According to r²SCAN, YZn₂SbO₆ (R3) has a static dielectric constant ε_0 of 20.9.
At the r²SCAN level, Rb2SrCd2S4 (C2/m) (-2% biaxial strain in the (001) plane) shows a static dielectric constant ε_0 of 9.2.
According to r²SCAN, ZnInGaSe3Te (P1) has a static dielectric constant ε_0 of 10.4.
According to r²SCAN, CdMg₂Te₃ (Cc) has a static dielectric constant ε_0 of 8.2.
According to GGA-PBEsol, zinc-blende aluminum arsenide (+2% biaxial strain in the (111) plane, other dimensions held) has a static dielectric constant ε_0 of 12.0. Experiment gives unstrained AlAs (zincblende, F-43m) a static permittivity of 10.06.
According to GGA-PBEsol, CsAlS₂ (C2/c) (+0.8% uniaxial strain along [010]) has a static dielectric constant ε_0 of 8.0.
According to GGA-PBEsol, ZnSc₂SeS₃ (Cm) (on the lattice of ZnGa2SeS3) has a static dielectric constant ε_0 of 10.8.
According to GGA-PBEsol, indium vanadate-V (at 3 GPa) has a static dielectric constant ε_0 of 33.9.
According to r²SCAN, BaMgZrSe4 (P4/nbm) (+2.4% biaxial strain in the (001) plane, other dimensions held) has a static dielectric constant ε_0 of 8.2.
At the r²SCAN level, BaAl₂O₄ (barium aluminate) (C2) (remark: doubtful) shows a static dielectric constant ε_0 of 12.6.
At the GGA-PBEsol level, Y₃CuSnS₇ (P6₃) (+2% biaxial strain in the (0001) plane) shows a static dielectric constant ε_0 of 17.9.
According to r²SCAN, RbMgInCl6 (P312) has a static dielectric constant ε_0 of 5.6.